First-principles data

## IrO(hfac) adsorbed on Ir(211), hfac: hexafluoroacetylacetonate
rev-vdW-DF2 results
longest C–F bond in the adsorbed species: 1.36 Å

## Rh(hfac) adsorbed on Rh(211), hfac: hexafluoroacetylacetonate
rev-vdW-DF2 results
longest C–F bond in the adsorbed species: 1.36 Å